{"formula": "YGa2N3", "sg": "P-3m1", "xc": "GGA-PBEsol", "hole eff. mass (directional harmonic avg.) [m0]": 0.680}